Within DFT (r2SCAN), shandite-type Pb2Pd3Se2 is found to have a resistivity at 300 K of 127.5 μΩ cm.
Within Boltzmann equation in PET-MAD, on a structure that the potential relaxed and DFT didn't, TiCu2Tl2S4 (P42/mcm) (temperature: 300) is found to have a share of the lattice thermal conductivity that is tunnelling between modes at 300 K by the Boltzmann equation in a learned potential of 21 %, a share of the heat-carrying phonons' scattering that is by four-phonon collisions at 300 K by the Boltzmann equation in a learned potential of 28 % and a free path beyond which half of the heat is carried at 300 K by the Boltzmann equation in a learned potential of 2.9 nm.
CaLiGe2 (Pnma) was studied in DFT-PBEsol, where its density equals 3.91 g/cm³ and its states at Fermi level equals 0.33 per eV per atom.
TiIrP (F-43m) was studied in r²SCAN, of the electrons alone, at long wavelengths, where its birefringence equals 0.000 and its refractive index equals 3.966.
Within r²SCAN, averaged at 300 K, lanthanum oxyselenide (La2O2Se) (P-3m1) is found to have a mean hole mass of 1.14 mₑ.
Ca2C2NCl (P21/m) was studied in DFT (r2SCAN), where its density equals 2.55 g/cm³ and its cohesive energy equals 5.38 eV/atom.
thallium(I) orthovanadate (Tl3VO4) (P63) was studied in DD-r²SCANH with spin-orbit coupling, where its computed band gap equals 4.06 eV.
Within r²SCAN+U, NiNaKO3 (C2/c) (NSP calculation) is found to have a volume of 12.7 Å³ per atom.